crystal & system & functional & remark & oxygen-17 quadrupolar coupling C_Q [MHz] \\
\hline
low-density amorphous InGaZnO$_{4}$ (5.24 g/cm³) & O atom (bonded to 2 In and 1 Zn; 3.02 Å from the defect) at an O vacancy holding two H (charge 0; as two H on metals; the missing O was bonded to 2 Ga and 1 Zn; nearest metals Ga at 1.9 Å, Zn at 2.1 Å, Ga at 2.2 Å, In at 3.4 Å and Ga at 3.7 Å) & LAK on r2SCAN geometries & such values missed their lab check; a learned potential made the glass & 2.95 \\